Calculated properties

Crystal; Space group; Case; Theory; Remark; Result
CoGe2; I4/mcm; (101) surface, 5.6 Å film; BLYP; doubtful: it includes the strain energy of another functional's geometry; γ_surf 0.4 J/m²
Ti5Rh4Pt; No. 123; -; r²SCAN+SOC; doubtful: it includes the strain energy of another functional's geometry; E_form -0.8 eV atom⁻¹
SrCa3Mg; No. 221; Li_Mg, 1 in 6; MS0; -; electronic DOS in a window of about ±0.4 eV centered on the Fermi energy 0.967 states/eV per atom
AuAgF6; No. 149; Pd_Ag, 1 in 6; r2SCAN; -; substitutional energy 0.2 eV
Mo3SnS4Se4; No. 156; P_S (site 2 of 4), 1 in 12; r²SCAN+rVV10; -; "unit-cell edge length a 3.347 Å; c 25.15 Å; mean distance between the dopant and its 3 nearest neighbours 2.446 Å; ΔV_atom/V_atom -0.592 %"
MgCdSeTe; R3m; Zn substituting for Cd, 12.5% Zn; HSE06; -; "unit-cell edge length a 4.418 Å; c 21.64 Å; mean distance between the dopant and its 4 nearest neighbours 2.612 Å; ΔV_atom/V_atom -1.268 %"
K3Ta2PbO9; P-3m1; neutral O vacancy (next to 1 Pb and 1 Ta), 30-atom cell, from the pure elements; SevenNet-l3i5 (machine-learned potential); -; formation enthalpy 0.1 eV
ScPtPdIn; No. 216; Ge_In, 1 in 8; r²SCAN+SOC; -; electronic DOS in a window of about ±0.4 eV centered on the Fermi energy 0.455 states/eV per atom